Task: estimate the r²SCAN result for a neutral Se vacancy in Sr3SSe2 (Immm) (30-atom cell, from the pure elements).
Answer: defect formation enthalpy ΔH_f 5.2 eV

Q: What does PET-OMat-S (machine-learned potential) give for a neutral Al-on-Hf antisite in Hf2GaAl3 (R-3m) (24-atom cell, from the pure elements)?
A: The defect formation enthalpy ΔH_f is 1.8 eV.

Task: estimate the DD-RSH-CAM result for a neutral H vacancy in NaAlH4 (I41/a) (60-atom cell) (remark: doubtful).
Answer: calculated largest spacing between adjacent energy levels near the Fermi level 3.309 eV

Task: estimate the SevenNet-l3i5 (machine-learned potential) result for the (11-20) surface of Mo2Ru4CuAl (R-3m) (8.5 Å film).
Answer: surface energy 2.1 J/m2

Q: What does SevenNet-l3i5 (machine-learned potential) give for FeIr₂Ni (I4̄m2) (remark: without LO-TO splitting)?
A: The ω_max(Γ) is 249 1/cm.

Q: What does r²SCAN+D3(BJ)-ATM give for a Br dopant on a S site (site 7 of 7) in Mo₃VS₇Te (Pm) (1 in 14)?
A: The density of states N(E) averaged over approximately E_F ± 0.4 eV is 0.224 states/eV per atom.

Q: What does HSE06 give for a Ca₈Mg₂Rh(001) slab (C2/m) (20.1 Å film) (remark: doubtful: it includes the strain energy of another functional's geometry)?
A: The surface energy is 0.5 J/m2.

Q: What does HISS give for Mg₂ZrPb (P4/mmm)?
A: The density of states N(E) averaged over approximately E_F ± 0.4 eV is 0.364 states/eV per atom.

Task: estimate the LDA result for the (010) surface of Y3Sc2InN6 (Cmmm) (14.2 Å film).
Answer: calculated energy band gap 0.2 eV

Task: estimate the TM result for a Bi dopant on a Sb site (site 1 of 3) in SbTe (P3̄m1) (1 in 24) (remark: doubtful: it includes the strain energy of another functional's geometry).
Answer: ΔE_sub -0.3 eV

Q: What does HSE06 give for an Ag₂Al₂SSe₃(100) slab (C2) (5.4 Å film)?
A: The EA is 4.3 eV.

Task: estimate the r²SCAN+SOC result for a Pt₂Al(100) slab (Pnma) (8.1 Å film).
Answer: density of states N(E) averaged over approximately E_F ± 0.2 eV 0.416 states/eV per atom

Task: estimate the r²SCAN result for a Co₃Ag₂Cu₂(112̄0) slab (R3m) (5.2 Å film).
Answer: surface energy 1.5 J/m2

Q: What does r²SCAN-L give for a neutral Mo-on-Hf antisite defect in HfMoSb (I4/mmm) (30-atom cell, from the pure elements) (remark: doubtful: it includes the strain energy of another functional's geometry)?
A: The defect formation enthalpy ΔH_f is 2.0 eV.

Task: estimate the PBEsol0 result for a neutral Al-on-In antisite defect (site 4 of 5) in In₅AlN₆ (P3m1) (36-atom cell).
Answer: calculated largest spacing between adjacent energy levels near the Fermi level 1.596 eV and calculated gap between the highest occupied and lowest unoccupied levels 1.596 eV

Q: What does r²SCAN give for a neutral vacancy on the Si sublattice in Y₂PtSi (Amm2) (24-atom cell)?
A: The density of states N(E) averaged over approximately E_F ± 0.4 eV is 0.508 states/eV per atom.

Task: estimate the r²SCAN+rVV10 result for Ga substituting for Si in Ti2CSi (P63/mmc) (1 in 8).
Answer: density of states N(E) averaged over approximately E_F ± 0.4 eV 0.357 states/eV per atom

Task: estimate the optB88-vdW result for an Ag dopant on a Mg site in Mg₂Rh (I4/mcm) (1 in 16) (remark: doubtful: it includes the strain energy of another functional's geometry).
Answer: ΔE_sub 1.0 eV

Q: What does PBEsol give for a neutral vacancy on the Co sublattice (site 3 of 3) in MoCo₅PtAl (Amm2) (32-atom cell)?
A: The average outward relaxation of the first-neighbor shell around the defect is -0.021 angstrom and the greatest distance moved by any host atom is 0.105 angstrom.

Q: What does HSE06 give for a scandium(III) telluride(101̄1) slab (R3̄c) (8.9 Å film)?
A: The calculated energy band gap is 1.7 eV.

Q: What does PBEsol+DMFT give for Mn2Fe5Co (P3m1)?
A: The largest long-lived d-shell local moment in the paramagnetic state is 0.493 Bohr magnetons and the largest equal-time local magnetic moment of any d shell is 2.080 Bohr magnetons.

Task: estimate the r²SCAN result for a BaVAs₂O₈(100) slab (C2/m) (12.3 Å film).
Answer: surface energy 0.7 J/m2

Task: estimate the r²SCAN+D3(BJ)-ATM result for a neutral vacancy on the Zn sublattice (site 7 of 7) in CdZn₇S₆Se₂ (P1) (32-atom cell, from the pure elements) (remark: doubtful: it includes the strain energy of another functional's geometry).
Answer: defect formation enthalpy ΔH_f 4.4 eV

Task: estimate the HSE06 result for a Pd₇AlGe₂(100) slab (I4/mmm) (8.0 Å film).
Answer: density of states N(E) averaged over approximately E_F ± 0.2 eV 0.269 states/eV per atom

Q: What does HSE06 give for Pb substituting for Cu (site 1 of 2) in Cu3AsS4 (I-42m) (1 in 15) (remark: doubtful: it includes the strain energy of another functional's geometry)?
A: The ΔE_sub is 1.6 eV.

Task: estimate the HSE12s result for a strontium diphosphate(110) slab (C2/m) (17.0 Å film).
Answer: EA 0.9 eV

Task: estimate the HSE06 result for Ru substituting for Al in ZnAl2O4 spinel (Fd-3m) (1 in 8).
Answer: calculated largest spacing between adjacent energy levels near the Fermi level 2.299 eV, calculated gap between the highest occupied and lowest unoccupied levels 2.299 eV, net spin magnetization integrated over the cell 1 Bohr magnetons and highest spin moment of any atom 0.735 Bohr magnetons

Q: What does HSE06 give for a Pb dopant on a Ga site (site 2 of 3) in In₂Ga₃AlP₆ (Pm) (1 in 6) (remark: doubtful)?
A: The calculated largest spacing between adjacent energy levels near the Fermi level is 0.642 eV, the net spin magnetization integrated over the cell is 0.000 Bohr magnetons and the highest spin moment of any atom is 0.000 Bohr magnetons.

Task: estimate the PBEsol result for a Pb dopant on a Si site in Y₂Pt₄Ga₃Si (P4̄m2) (1 in 4).
Answer: density of states N(E) averaged over approximately E_F ± 0.4 eV 0.469 states/eV per atom

Q: What does r²SCAN+rVV10 give for a Ba₃Au(110) slab (Cmcm) (4.2 Å film) (remark: doubtful)?
A: The density of states N(E) averaged over approximately E_F ± 0.2 eV is 1.271 states/eV per atom.

Q: What does PBEsol give for Ni8SnAs2 (P-1)?
A: The volume is 12 A^3/atom.

Task: estimate the PBEsol result for a Ru₂AgCu₃(010) slab (Amm2) (5.0 Å film).
Answer: avg. NN distance r_NN 2.385 angstrom, film thickness measured between the outermost atomic centers 5.178 angstrom and closest atom–atom distance 2.182 angstrom